SiMe3(OMe) adsorbed on bare Mo(110), coverage 0.89 per nm², intact by r2SCAN+rVV10 -> net Bader charge on the adsorbate -0.11 e, work function change on adsorption -1.30 eV
clean GaN(10-10), reaction Ga(CH3)3(g) → Ga(CH3)2* + CH3* (dissociative adsorption; Ga(CH3)2 goes to the N atom and CH3 to the Ga atom) at two top atoms that surface each other across a trough (bare Ga and bare N), 1.32 nm² cell by r2SCAN+rVV10 -> length of the new Ga-N bond in the product 1.95 Å, length of the new C-Ga bond in the product 1.99 Å
gaseous GaCl2(AsH3), name: (arsine)dichlorogallium by binary-encounter-Bethe (BEB) theory on Hartree-Fock orbitals with an ωB97M-V threshold (remark: not checked against measurements) -> total electron-impact ionization cross section at 70 eV 14.1 Å², total electron-impact ionization cross section at 100 eV 13.4 Å², total electron-impact ionization cross section at 200 eV 10.4 Å², total electron-impact ionization cross section at 500 eV 6.07 Å², total electron-impact ionization cross section at 1000 eV 3.71 Å²
wurtzite AlN with La on 16.7% of the cation sites, with the dopants filling whole columns along c, stress-free, Al40La8N48 cell by r2SCAN+rVV10 -> volume per cation site 23.62 Å³, c/a ratio 1.600, mean internal parameter u 0.3830
initially bare Cu(100), after adsorbing 1.0 N per nm², 1.01 nm² cell by RPBE//r2SCAN+rVV10 (remark: r2SCAN+rVV10 missed its lab check on level shifts) -> work function 4.43 eV, change in work function from the unmodified surface 0.08 eV
N at the Σ5 [001] symmetric tilt grain boundary with (310) boundary plane in fcc Ir, interstitial, 4.28 solute atoms per nm² by PBEsol + Landauer transport (remark: the same calculation in r2SCAN missed its lab check on pure metals' clean boundaries; the solute changed the boundary's structure; the functionals differ widely on the added resistance; may not be converged) -> specific resistance added to the clean boundary's -0.040 fΩ m², specific resistance 0.744 fΩ m², mean electron reflection probability 60.5 %, Landauer conductance per area 0.8128 ×10¹⁵ S/m²
ReGa3 [P42/mnm], r2SCAN structure by r2SCAN + Boltzmann transport with a constant relaxation time (remark: this method missed its lab check on Hall coefficients for a constant mean free path) -> ordinary weak-field Hall coefficient at 295 K (negative if electron-like) (field along a) 4.29 ×10⁻¹⁰ m³/C, ordinary weak-field Hall coefficient at 295 K (negative if electron-like) (field along c) -24.2 ×10⁻¹⁰ m³/C, ordinary weak-field Hall coefficient at 295 K (negative if electron-like) (averaged over directions) -5.22 ×10⁻¹⁰ m³/C
SiO2(0001) (α-quartz, 9.7 geminal silanols/nm²), N atom (in C8H26N4Sn; bonded to 2 C and Sn; one of 2 alike) of reacted Sn(NMe2)4 (turned into C8H26N4Sn (with H2 from the slab, on O)), coverage 0.70 per nm² by PBEsol ΔSCF on r2SCAN+rVV10 geometries (remark: not checked against measurements; other products may be lower) -> core-level N 1s binding-energy shift (relative to N bonded to 2 C and Sn in gaseous Sn(NMe2)4) 0.75 eV
pair of neutral Cr and Ir atoms in vacuum, lowest electronic state found, relative to the separate atoms by scalar-relativistic r2SCAN (remark: not checked against measurements) -> interaction energy (0.7 Å apart) 701.3 eV, interaction energy (0.8 Å apart) 395.3 eV, interaction energy (0.9 Å apart) 229.3 eV
TaCl5 on unpassivated NiSi(010) in Pnma notation (short axis = b), coverage 0.89 per nm², intact by rev-vdW-DF2 (remark: not checked against measurements; may include a relaxation of the slab itself; the thin slab distorts; the surface is metastable, as it has a lower form; at best metastable, as a reacted form is lower in r2SCAN+rVV10) -> adsorption energy (negative if bound) -1.99 eV
the reaction 23 Mo(s) + Mo(CH2CHCH2)4(g) → 12 Mo2C(s) + 10 H2(g) by r2SCAN+rVV10//rev-vdW-DF2 (remark: this method missed its lab check, putting depositions too far uphill) -> electronic reaction energy -6.24 eV, reaction free energy with each gas at 1 bar (200 °C) -13.80 eV, reaction free energy with each gas at 1 bar (300 °C) -14.87 eV, reaction free energy with each gas at 1 bar (400 °C) -15.99 eV
C2/m β-Ga2O3 with 2.5% Al substitution on the Ga sublattice (9.5×10²⁰ dopants/cm³), periodic array of neutral dopants, site beside 6 O, at the undoped r2SCAN lattice, site symmetry m, no spin-orbit coupling by TASK on r2SCAN geometries (remark: not checked against measurements; another form is close in energy, and other methods may prefer it) -> shift of the valence band edge on doping (aligned at the host's cores) 0.011 eV, spectral weight kept by the valence band edge 99 %, share of the valence band edge on Al 0.0 %, shift of the conduction band edge on doping (aligned at the host's cores) 0.029 eV, spectral weight kept by the conduction band edge 100 %, share of the conduction band edge on Al 0.4 %
a free-standing (100) film of 8 cation layers cut from tetragonal (P42/nmc) HfO2, indexed on a 3.6 × 3.6 × 5.2 Å cell, with 1 × (O replaced by 2 Cl) on each face per 37 Å² cell by r2SCAN+rVV10 (remark: not checked against measurements; it may have no barrier to the lower form; only metastable) -> mean cation Bader charge in cation layer 1 (counted from the surface, mean of both faces) 2.59 e, mean cation Bader charge in cation layer 2 (counted from the surface, mean of both faces) 2.66 e, mean cation Bader charge in cation layer 3 (counted from the surface, mean of both faces) 2.67 e, mean cation Bader charge in cation layer 4 (counted from the surface, mean of both faces) 2.68 e
a-InGaZnO4 (cooling rate 3 K/ps), In atom (with a share of the trapped electrons; neighbours O at 2.14, 2.22 and 2.39 Å; nearest metal Ga at 3.22 Å; 4.11 Å from the defect) at interstitial H (charge -1; as a hydroxyl; nearest metals Ga at 2.3 Å, Ga at 2.5 Å, In at 2.7 Å, In at 2.9 Å and Ga at 2.9 Å) by LAK ΔSCF on r2SCAN geometries (remark: not checked against measurements; a learned potential made the glass; it may ionize in a larger cell; metals trap two of the electrons, and in HSE06 such forms are almost never as stable as charge +1; includes a lasting rearrangement of the glass; without the cell's charged background, about 0.2 eV higher per unit of positive charge) -> core-level In 3d binding-energy shift (relative to its element's mean in the defect-free film) -0.95 eV
4H-SiC [P63mc], B on the Si site, 4H polytype, charge 0, spin 1/2, on the hexagonal site of Si, about Cs symmetry, nucleus: B with 3 C at 1.65 to 1.66 Å, part of the defect, 2.41 Å from the atom with the most spin by r2SCAN on HSE06 geometries -> quadrupole coupling eQVzz/h of ¹¹B 3.70 MHz, net spin on the atom (in its Voronoi cell) 0.017 electrons
6.25% Si-substituted polar orthorhombic HfO2 (Pca21) with layer-by-layer dopant filling of adjacent cation planes normal to b, stress-free, Hf30Si2O64 cell, uniform polarization reversal with the polar and spacer layers swapping roles by HSE06 on r2SCAN+rVV10 geometries (remark: not checked against measurements) -> switching barrier 1.0 meV per formula unit
porous OSG (SiCOH) network of composition Si27C18O45H54 with three Si atoms for every two methyl groups, reaction Si-O + HCl → Si-Cl + H-O of one molecule with one Si-O bond, at one 1.63 Å bond picked for a low transition state, with the attacked Si bonded to 3 O and 1 C, and the leaving O to 2 Si at an angle of 144° to the bond by r2SCAN on r2SCAN+rVV10 geometries (remark: barely checked against measurements; the glass is a bond-switching model; probably about 0.2 eV too low, to judge by coupled cluster on molecules) -> transition-state energy (relative to the free gas and the empty glass) 1.05 eV, activation barrier (from the molecule's lowest state beside the bond) 1.19 eV
AlMe2(OiPr) adsorbed on bare W(110), coverage 0.88 per nm², intact by rev-vdW-DF2 (remark: at best metastable, as a reacted form is lower in r2SCAN+rVV10) -> shortest bond from adsorbate O to surface W 2.10 Å
Lu-substituted m-phase Hf0.5Zr0.5O2 (P21/c) with a Lu cation fraction of 6.25% and a compensating O-vacancy fraction of 1.56%, clamped to the polar phase's (111) plane at +2% biaxial strain, in its own lowest orientation, one quasi-random Hf15Zr15Lu2O63 cell by r2SCAN+rVV10 (remark: not checked against measurements) -> mean static permittivity (at fixed strain) 19.3, static permittivity normal to the film (at fixed strain, with its long axis at about 55° to the film's normal, its twofold axis at about 55° to the film's normal and the normal within its obtuse angle) 19.8, mean optical permittivity 4.80, lowest principal static permittivity (at fixed strain) 16.6, middle principal static permittivity (at fixed strain) 20.2, highest principal static permittivity (at fixed strain) 21.2
gas-phase dissociation ZnMe(OEt) → ZnMe + OEt by B2GP-PLYP-D3(BJ)//ωB97X-D3(BJ) (remark: not checked against measurements; a structure keeps a stray imaginary mode) -> bond dissociation energy at 0 K 3.74 eV
hexagonal SiC (4H, P6₃mc) with 3.0×10²¹ N atoms/cm³ occupying 6.25% of the Si positions, periodic array of neutral dopants, site beside 4 C (quasi-cubic), at the undoped r2SCAN lattice, site symmetry m, no spin-orbit coupling by HSE06 on r2SCAN geometries (remark: not checked against measurements; another form is close in energy, and other methods may prefer it; the valence band edge is ill-defined) -> calculated mean energy of the second-lowest minority-spin impurity band in the gap (above the valence band edge) 2.30 eV, calculated bottom of the second-lowest minority-spin impurity band in the gap (above the valence band edge) 1.74 eV, calculated top of the second-lowest minority-spin impurity band in the gap (above the valence band edge) 2.77 eV, filling of the second-lowest minority-spin impurity band in the gap 0.0 %, share on N of the second-lowest minority-spin impurity band in the gap 40 %, share on N's neighbors of the second-lowest minority-spin impurity band in the gap 28 %
Si(001)-(2×1) with no spectator adsorbates around the reaction site, reaction AsHC(CH3)3* → AsH* + H* + CH2C(CH3)2(g) (β-hydride elimination; the group's β H atom goes to a surface Si atom that is two bonds from its site) at the two atoms of one dimer (Si-AsHC(CH3)3 and Si-H), 2.36 nm² cell by HSE06-D3(BJ)//r2SCAN+rVV10 (remark: not checked against measurements; a bare dimer is flat rather than buckled in some state) -> activation barrier 1.60 eV, reverse barrier (from the adsorbed products) 0.59 eV
electron attachment to an isolated GeCl(NH2)3 molecule with dissociation into neutral GeCl(NH2)2 and the NH2⁻ anion by r2SCAN-D4//ωB97X-D3(BJ) (remark: not checked against measurements) -> thermochemical threshold energy at 0 K 2.88 eV
the reaction Hacac* → acac* + H* on Si-terminated PtSi(011) (axes b < a < c), Hacac: acetylacetone (enol), acac: acetylacetonate by RPBE//rev-vdW-DF2 -> activation barrier from the adsorbed reactant 0.89 eV, energy of the transition state relative to the gas-phase reactant 0.13 eV